{"formula": "Mn2SbAs", "sg": "P-3m1", "xc": "r2SCAN", "maximum on-site magnetic moment [μ_B]": 3.88, "spontaneous magnetization [T]": 1.11, "spin polarization ratio at the Fermi energy (absolute value) [%]": 9, "min(E_non-FM) − E_FM [meV per magnetic atom]": 28}
{"formula": "LaIrBH", "sg": "P4/nmm", "xc": "r2SCAN", "net magnetization [μB per atom]": 0.00}